DFT results

crystal	case	functional	remark	0 K thermochemical threshold energy [eV]
the gas-phase dissociative ionization e⁻ + SnH3(SiH3) → SnH2(SiH3)⁺ + H + 2 e⁻	-	ωB97M-V//ωB97X-D3(BJ)	not checked against measurements	10.27
gas-phase dissociative electron attachment e⁻ + PHEt → PEt⁻ + H	-	PBE0-D3(BJ)//ωB97X-D3(BJ)	not checked against measurements	2.45
gas-phase dissociative ionization e⁻ + α-terpinene → C10H15 (SMILES C[C](C)C1=CC=C(C)CC1) + H⁺ + 2 e⁻	parent molecule: 1-isopropyl-4-methyl-1,3-cyclohexadiene	PBE0-D3(BJ)//ωB97X-D3(BJ)	-	16.67
polar dissociation of an isolated AsF4 molecule to AsF3⁺ and F⁻ by electron impact	-	PBE0-D3(BJ)//ωB97X-D3(BJ)	not checked against measurements	10.49
gas-phase ion-pair formation e⁻ + SiCl3(OPh) → SiCl2(OPh)⁺ + Cl⁻ + e⁻	-	r2SCAN-D4//ωB97X-D3(BJ)	not checked against measurements	8.45
the gas-phase ion-pair formation e⁻ + GeMe2(SiH3) → GeMe(SiH3)⁺ + CH3⁻ + e⁻	-	CCSD(T)//ωB97X-D3(BJ)	not checked against measurements	9.98
the gas-phase dissociative electron attachment e⁻ + WOF4(AsH3) → WOF3(AsH3) + F⁻	-	PBE0-D3(BJ)//ωB97X-D3(BJ)	not checked against measurements	1.80
gas-phase dissociative ionization e⁻ + La(vinyl)Cl2 → La(vinyl)Cl⁺ + Cl + 2 e⁻	-	CCSD(T)//ωB97X-D3(BJ)	not checked against measurements	10.70
the gas-phase dissociative electron attachment e⁻ + SnCl3(dmae) → SnCl2(dmae) + Cl⁻	dmae: 2-dimethylaminoethoxo	PBE0-D3(BJ)//ωB97X-D3(BJ)	not checked against measurements	0.01
the gas-phase dissociative ionization e⁻ + AlCl2(StBu) → AlCl2⁺ + StBu + 2 e⁻	-	ωB97M-V//ωB97X-D3(BJ)	not checked against measurements	11.63
dissociative (e,2e) reaction of gas-phase HfCl3Br leading to neutral HfCl2Br and the Cl⁺ ion	-	PBE0-D3(BJ)//ωB97X-D3(BJ)	not checked against measurements	18.15
the gas-phase dissociative ionization e⁻ + BF(NH2)2 → B(NH2)2⁺ + F + 2 e⁻	-	r2SCAN-D4//ωB97X-D3(BJ)	not checked against measurements	12.98
gas-phase dissociative ionization e⁻ + InCpCl2 → InCpCl + Cl⁺ + 2 e⁻	-	B2GP-PLYP-D3(BJ)//ωB97X-D3(BJ)	not checked against measurements	16.50
polar dissociation of an isolated RuF2Cl molecule to RuF2⁺ and Cl⁻ by electron impact	-	CCSD(T)//ωB97X-D3(BJ)	not checked against measurements	9.32
the gas-phase dissociative ionization e⁻ + CF3CH2CH3 → CF3CH2⁺ (rearranged) + CH3 + 2 e⁻	parent molecule: 1,1,1-trifluoropropane	B2GP-PLYP-D3(BJ)//ωB97X-D3(BJ)	this method's mean absolute error is over its lab check's limit	12.86
gas-phase dissociative ionization e⁻ + Ge2 → Ge⁺ + Ge + 2 e⁻	parent molecule: digermanium	ωB97M-V//ωB97X-D3(BJ)	not checked against measurements; an atom's spin-orbit lowering may be too small	10.25
the gas-phase dissociative ionization e⁻ + GaMe2(StBu) → GaMe(StBu) + CH3⁺ + 2 e⁻	-	ωB97M-V//ωB97X-D3(BJ)	not checked against measurements	12.90
dissociative attachment (e + BF → B⁻ + F, gas phase)	-	CCSD(T)//ωB97X-D3(BJ)	not checked against measurements	7.50
gas-phase dissociative ionization e⁻ + ZrCp2Me2 → ZrCpMe2 + Cp⁺ + 2 e⁻	-	ωB97M-V//ωB97X-D3(BJ)	not checked against measurements	12.67
gas-phase dissociative electron attachment e⁻ + ZrMe2 → ZrMe⁻ + CH3	-	CCSD(T)//ωB97X-D3(BJ)	not checked against measurements; a ground state's spin is unsure	2.15
capture of a free electron by vapor-phase GaCl(NH2)2 with dissociation to GaCl(NH2)⁻ + NH2	-	r2SCAN-D4//ωB97X-D3(BJ)	not checked against measurements	1.34
the gas-phase dissociative electron attachment e⁻ + GeOF2 → GeOF + F⁻	-	r2SCAN-D4//ωB97X-D3(BJ)	not checked against measurements	1.14
dissociation of an isolated GeH2(GeH3) molecule into GeH(GeH3) and H⁻ upon capture of a free electron	-	PBE0-D3(BJ)//ωB97X-D3(BJ)	not checked against measurements	1.91
gas-phase dissociative ionization e⁻ + TiCp(OMe)2 → TiCp(OMe) + OCH3⁺ (rearranged) + 2 e⁻	-	r2SCAN-D4//ωB97X-D3(BJ)	not checked against measurements	11.82